TiMnO4 in I-4m2, (100) surface, 5.6 Å film
functional: vdW-DF-C09
magnetic moment: 0.50 μB per atom

CoOsF6 in R-3, (11-20) surface, 5.2 Å film
functional: LDA+U
magnetic moment: 0.88 μB per atom